Compound & Symmetry & Case & Method & Remark & Result \\
\hline
Sc$_2$Pt$_4$AlGe & Amm2 & - & TM & - & density of electronic states g(E) within roughly 0.4 eV on either side of the Fermi level 0.313 states/eV per atom \\
Sc4Ru3Si & - & (110) film, about 9 Å thick (on the ordered crystal's own axes), with Ni for the outermost Ru & DFT (PBEsol) & - & density of electronic states g(E) within roughly 0.2 eV on either side of the Fermi level 0.638 states/eV per atom \\
CoPSe & Pca21 & (100) surface, 11.0 Å film & DFT-LDA & - & conduction band minimum below the vacuum level 5.2 eV \\
BaCeN$_2$ & P6$_3$/mmc & (11$\bar{2}$0) slab, t$_{film}$ = 5.5 Å & HSE06 hybrid DFT & - & surface energy per unit area 0.8 J/m² \\
Nb$_4$W$_3$ & R$\bar{3}$m & - & r2SCAN meta-GGA & - & cell volume per atom 17 A^3/atom \\
ordered YTe$_{0.5}$Se$_{0.5}$ & P4mm & - & DFT (PBEsol) & - & density of electronic states g(E) within roughly 0.4 eV on either side of the Fermi level 0.511 states/eV per atom \\
CrIr$_5$ & P4/mmm & (110) slab, t$_{film}$ = 5.7 Å & EV93 & - & density of electronic states g(E) within roughly 0.2 eV on either side of the Fermi level 1.348 states/eV per atom; near-E$_F$ spin polarization 7.42 %; highest spin moment of any atom 2.966 μB \\
LaRhSb$_2$ & - & slab model of the (100) surface, thickness: approx. 13 Å, indexing: ordered cell & N12 & - & electron work function 3.3 eV \\
PtPdAg$_{14}$ & Amm2 & neutral antisite platinum on the silver sublattice (site 5 of 7), periodic cell with 32 atoms & r2SCAN+SOC & - & density of electronic states g(E) within roughly 0.4 eV on either side of the Fermi level 0.334 states/eV per atom \\
TaW$_6$Al & P4/mmm & germanium incorporated on the aluminum sublattice, on 1 of 4 sublattice sites & r2SCAN meta-GGA & - & substitutional energy 0.8 eV \\
NaLiZnO$_2$ & C2/m & (100) slab, t$_{film}$ = 5.3 Å & DFT-LDA & doubtful: it includes the strain energy of another functional's geometry & surface energy per unit area 0.6 J/m² \\
CsAuCdSe$_2$ & C2/m & neutral cadmium vacancy defect, periodic cell with 30 atoms & DD-RSH-CAM & - & calculated max. energy gap near E$_F$ 2.306 eV; calculated gap between the highest occupied and lowest unoccupied levels 0.022 eV; highest spin moment of any atom 0.276 μB \\
rutile titanium dioxide & - & lutetium incorporated on the titanium sublattice, on 1 of 8 sublattice sites & DFT (PBEsol) & - & lattice parameter along the a axis 4.655 Å; c-axis lattice parameter 2.999 Å; mean distance between the dopant and its 6 nearest neighbours 2.152 Å; relative change in volume per atom 4.858 % \\
Nb$_2$V$_3$Ru$_3$ & Cmmm & - & PET-OMat-S (machine-learned potential) & - & cell volume per atom 15 A^3/atom \\
Zr3Fe2Rh & P4/mmm & - & SevenNet-l3i5 (machine-learned potential) & - & lowest zone-center optical phonon frequency (negative if imaginary) 50.19 cm⁻¹ \\
ZnAlNO & Pca2$_1$ & (100) slab, t$_{film}$ = 13.7 Å & HSE06 hybrid DFT & - & E$_{vac}$ − E$_{VBM}$ 6.2 eV \\